According to HSE06, a near-interfacial As-centered dangling bond (back-bond atoms: 2 Ga) in Al2O3-covered, As-terminated GaAs(001) (0.7 Å into the GaAs from interface 1, the upper As-terminated (001) face of GaAs against Al2O3, total charge 0, reaction: among the atoms of As• + NH3, a step that breaks As-As, Al-N and N-H and forms As-N, As-H and Al-N) (remark: one path at one site in one model; the dangling bond's spin starts on another atom; not checked against measurements) has a reaction energy, ΔE of 0.76 eV.

At the r²SCAN level, Ag on Al's site in alpha-Al2O3 in R-3c (net spin 0 μB at charge +2 and 1 μB at charge +1) (remark: such values missed their lab check) shows a Franck–Condon shift d_FC in charge state +2, from the geometry of charge state +1 of 0.76 eV, a Huang-Rhys parameter for charge state +2, from the relaxed geometry of charge state +1 of 11, an effective vibrational quantum ħΩ at charge +2 along the generalized coordinate Q between charge states +2 and +1 of 53 meV, a Franck–Condon shift d_FC in charge state +1, from the geometry of charge state +2 of 0.88 eV, a Huang-Rhys parameter for charge state +1, from the relaxed geometry of charge state +2 of 12 and an effective vibrational quantum ħΩ at charge +1 along the generalized coordinate Q between charge states +2 and +1 of 57 meV.

At the r²SCAN + T-matrix and Boltzmann transport level, the O vacancy in GaInO4Zn in R3m, no. 160 (ordered structure, O site coordinated by 1 Ga and 3 In, neutral charge state, defect concentration 1×10²⁰ cm⁻³) (remark: this method missed its lab check; the real, disordered material conducts heat much less well; a lower structure may have been missed; this charge state may not be the stable one) shows a κ_ph(300 K) along c of 12.9 W/m-K.

At the LC-ωPBE-D3(BJ)/SMD//B3LYP-D4 level, the aqueous-phase hydrolysis of the Sn-O linkage by water in the Sn(OH)3-OSn(OH)3 cluster representing SnO2 (6 extra explicit H2O, pure water, hydrolysis reaction) (remark: this method missed its lab check; includes the metal's uptake of water; the metal may hold too few waters; forms with a further bridge, which can be much lower, were left out) shows a ΔG(separated reactants → TS) at 25 °C for Sn–O rupture of -59.3 kJ mol⁻¹ and a relative Gibbs energy of the post-reaction complex (25 °C, separated reactants as zero) of -95.2 kJ mol⁻¹.

At the r²SCAN level, an O atom (neighbours Zn at 1.84 Å (which has 3 O), Zn at 1.98 Å (4 O), Zn at 2.00 Å (4 O), Zn at 2.02 Å (4 O); 3.3 Å from the defect) at an O vacancy (charge +2; the missing O was bonded to 4 Zn; nearest metals Zn at 2.4 Å, Zn at 2.5 Å, Zn at 2.7 Å, Zn at 2.8 Å and Zn at 3.2 Å) in amorphous ternary oxide containing gallium and zinc in a mole ratio of 1 to 2 (remark: such values missed their lab check; a learned potential made the glass) shows a ¹⁷O quadrupole coupling constant (C_Q) of 1.44 MHz and an EFG asymmetry parameter η of 0.36.

At the HSE06 level, O interstitial near the amorphous Al2O3/amorphous InGaZn4O7 interface (4.4 Å from interface 1 in a-Al2O3, bonded to 3 Al for q = +2 and to 4 Al for q = -2) (remark: one site in one model; the defect moves or rebonds away from this site; its depth differs with its charge; this method missed its lab check) shows a U_eff = E(q+1) + E(q−1) − 2E(q) at q = 0 of 1.54 eV.

At the r²SCAN level, Cl interstitial migration in NV in P-6m2, no. 187 (host N pushed off its site and replaced by Cl in the relaxed initial state) (remark: not checked against measurements; the lowest interstitial has a host atom off its site, which may take a high barrier to reach; in the undisturbed crystal it would dissolve less, bind to vacancies much more strongly and perhaps move faster; the small cell strains the interstitial, raising its energy; the small cell strains the saddle, raising its energy; a lower path may have been missed) shows a 3D migration energy barrier E_m without zero-point correction of 5.26 eV and a 3D migration energy barrier E_m with zero-point correction of 5.24 eV.

According to HSE06, C on Si's site next to Mg on Si's site in beta-Si3N4 in P63/m (charge -1, spin 1/2, about C1 symmetry) has a sum of C atomic spin populations of 0.00 electrons, a sum of Mg atomic spin populations of 0.00 electrons, a sum of N atomic spin populations of 0.98 electrons and a sum of Si atomic spin populations of 0.02 electrons.